Computed values

Sr3ZnTaNbO9 in P3m1
functional: HSEsol
computed band gap E_g: 4.58 eV

SrMgPd, (100)-oriented film, about 8 Å thick
functional: SCAN+rVV10
N(E) within ~0.2 eV of E_F: 0.390 states/eV per atom

CsScHgF6 in P312
functional: DFT (r2SCAN)
lattice parameter a: 5.936 Å
lattice parameter c: 6.196 Å

CeOsSi3(100) surface in I4mm, 10.4 Å film
functional: mBEEF
N(E) within ~0.2 eV of E_F: 0.917 states/eV per atom

VTi3C3N in R3m, (11-20) surface, 7.5 Å film
functional: HISS
computed band gap E_g: 0.00 eV

SbTe in P-3m1, titanium substitutional on antimony (site 3 of 3), 1 in 18
functional: r2SCAN+D3(BJ)
remark: doubtful
substitution energy: 0.81 eV

Ge2N2S in Cmc21
functional: DFT (r2SCAN)
remark: doubtful
directional harmonic mean hole mass ⟨1/m_h*⟩⁻¹: 0.982 mₑ

La6AlCrO2 in Fm-3m
functional: PBEsol+SOC
total magnetic moment per atom: 0.41 μ_B/atom